Compound & Case & Functional & Remark & Result \\
\hline
electron-impact fragmentation of GeF(OH) gas into the cation Ge(OH)⁺ and the atomic anion F⁻ & - & CCSD(T)//ωB97X-D3(BJ) & not checked against measurements & 0 K thermochemical threshold energy 9.21 eV \\
fluorinated β-Ga₂O₃(010) with 11.6 F/nm² & reaction Ga(OH)3* → Ga vacancy + Ga(OH)3(g) at a top Ga atom (originally bonded to 3 F and 2 O), 1.37 nm² supercell & ωB97M-V//r2SCAN+rVV10 & not checked against measurements; a state may be metastable; the surface is metastable, as it has a lower form & E_des of the etch product 5.59 eV \\
diamond-structure Ge (Fd-3m) in which Sn replaces 0.781% of the atoms (N_Sn = 3.4×10²⁰ cm⁻³) & regularly spaced neutral dopants, constrained to the pristine r2SCAN cell, no SO coupling, CBM assigned to the L point & LAK on r2SCAN geometries & not checked against measurements & doped-to-undoped conduction band velocity ratio at the filling level for one electron per dopant, corrected for supercell band folding 1; Bloch character of the unfolded conduction band at the filling level for one electron per dopant atom 99 %; site-projected CB weight on Sn (at the filling level for 1 electron/dopant) 0.4 %; CB weight on replaced host atom (undoped, at E_F for n = N_dopant) 0.8 % \\
entrance complex for the ScCl₂ + SiCl₄ abstraction channel of the gas-phase ScCl₃ + SiCl₃ reaction & 2S+1 = 2 & ωB97X-D3(BJ) & - & scandium–chlorine distance for the bond that the reaction cleaves 2.33 Å; bond order (Mayer) of the Sc–Cl bond broken on going from reactants to products 0.89; Si-Cl internuclear distance for the bond formed in going from reactants to products 2.99 Å; MBO(Si–Cl) for the bond formed during the reaction 0.18 \\
MoO₂Cl₂(ads) → MoO₂Cl(ads) + Cl(ads) on Mo(110) at a H precoverage of 10.7 nm⁻² & supercell area of 1.12 nm² & harmonic transition-state theory on RPBE//rev-vdW-DF2 & may be too fast, as any rise to the separated fragments isn't counted & log10(reaction probability per collision from the gas) at 300 °C, site blocking by the layer ignored 0.0 \\
one added water molecule (whole or as two hydroxyls) in amorphous In-Zn oxide (In:Zn = 1:5) & at a site beside a void where it rests at charge 0 as two hydroxyls, with O bonded to Zn at 1.94 Å, Zn at 2.08 Å, Zn at 2.12 Å, and O bonded to Zn at 1.95 Å, Zn at 1.99 Å, Zn at 2.44 Å, Fermi level at the conduction band minimum, against water vapour & HISS & a learned potential made the glass; not checked against measurements, and a related check on crystals missed; without dispersion; one site in one model; includes a lasting rearrangement of the glass & defect formation energy, q = 0 -1.62 eV \\
single gas-phase pair of neutral B and V atoms & lowest electronic state found, head-on collision, vs. center-of-mass energy & scalar-relativistic CCSD(T) & not checked against measurements; less sure, as one determinant describes the pair poorly & r_min(E = 30 eV) 0.908 Å \\
antipolar Pbca ZrO₂ (010) slab in vacuum (8 cation layers) & indexed with a = 10.1 Å, b = 5.3 Å, c = 5.1 Å, no adsorbates & LDA on r2SCAN+rVV10 geometries & not checked against measurements & surface energy per unit area (mean of both faces) 1.80 J/m²; ΔE vs. bulk monoclinic (P21/c) 385.6 meV per cation; energy of the uncleaved crystal above the bulk monoclinic phase (space group P21/c) 26.4 meV per cation; magnitude of the vacuum-level offset between the two faces 0.00 eV \\
one As atom filling a single Nb vacancy 0.7 Å beneath the Si-terminated (101̄2) facet of NbSi₂ & As displaced from the lattice site after relaxation & BEEF-vdW on rescaled rev-vdW-DF2 geometries & the same calculation in rev-vdW-DF2 missed its lab check on pure metals; reference state: metastable, as a structure with a displaced host atom lies lower & energy of segregation from the corresponding site 4.1 Å deep to this site (negative if favorable) -2.86 eV \\
interstitial H in amorphous InGaZnO4 of low density (5.53 g/cm³) & 168-atom sample no. 6 & r²SCAN & a learned potential made the glass; the activation energy is too high, to judge by measurements & long-range E_m from the lowest-energy site in the +1 charge state 1.38 eV \\
bare, unpassivated (0001) surface of the α polymorph of Al₂O₃ & O atom (in C3H5O2; bonded to C; accepting an H bond from O) of reacted EtCOOH (split into C3H5O2 (on Al) and H (on O)), surface coverage 0.73 nm⁻² & r2SCAN on r2SCAN+rVV10 geometries & other products may be lower & atoms-in-molecules (AIM) charge on O in the ground state -1.23 e; Q_Bader of O (final state, incl. core-hole charge) -0.71 e; adsorbate's uptake of Bader electrons in response to core ionisation (overstates the charge transfer) 0.12 \\
amorphous HfO2 with 6.7 OH per nm² & reaction [C4H12NSi]* + Ru(tmm)(CO)3 → [C4H12NSi]Ru(tmm)(CO)2* + CO (Ru(tmm)(CO)3 = tricarbonyl(trimethylenemethane)ruthenium) at a full inhibitor layer of bis(dimethylamino)dimethylsilane (bound by SiMe2(NMe2)2 + H* → SiC4H12N* + C2H7N; 1.7 per nm²), less one molecule per cell,, 1.19 nm² cell, gas at 10 Pa & transition-state theory on r2SCAN+rVV10 & not checked against measurements; an unconfirmed saddle; one patch of a glass that a learned potential made; with estimated vibrations & log10 of the forward prefactor in s⁻¹ at 250 °C, with the adsorbed state as the initial state 13.1; lg(k/s⁻¹) for the reaction starting from the adsorbed state, 250 °C -11.8 \\
incorporated water (one molecule, as H2O or two hydroxyls) in amorphous In-Ga-Zn-O with [In]:[Ga]:[Zn] = 3:1:2 & at a site beside a void where it rests at charge 0 as two hydroxyls, with O bonded to Zn at 1.90 Å, Zn at 1.96 Å, and O bonded to Zn at 1.93 Å, Zn at 2.04 Å, Zn at 2.13 Å & HSE06 & a learned potential made the glass; not checked against measurements, and a related check on crystals missed; one site in one model; includes a lasting rearrangement of the glass & E(2 OH) − E(intact molecule) -1.24 eV \\
Si & interstitial Mo (Moᵢ), charge +1, spin 1/2, about C3v symmetry, nucleus: Si with 4 Si at 2.34 to 2.46 Å and 1 Mo at 2.44 Å, 2.44 Å from the atom with the most spin, mean of 3 alike & HSE06 & sensitive to the k-mesh; the isotropic part lacks core polarization & ²⁹Si isotropic hyperfine coupling constant 10.3 MHz; anisotropic ²⁹Si hyperfine constant b (A∥ = a + 2b) -1.55 MHz \\
anatase-type TiO₂–SnO₂ superlattice with (001) stacking & 3 + 1 cation planes per period, cell relaxed to zero stress, P4̄m2 & r2SCAN+rVV10 & not checked against measurements & effective co-ordination number of tin 5.8; largest deviation of Sn from its ideal lattice site 0.00 Å; largest deviation of O from its ideal lattice site 0.16 Å \\
2×1 reconstruction of the clean Ge(001) surface & reaction Al (adatom) + Ge (top layer) → Al (top layer) + Ge (adatom) (an adatom's exchange into the top layer), 2.56 nm² supercell & rev-vdW-DF2//r2SCAN+rVV10 & not checked against measurements & barrier height 0.45 eV; reverse activation energy 0.39 eV \\